Formula, Space group, Method, Mean atomic volume [Å³/atom]
In2AsSb, P-4m2, DFT (LDA), 30.6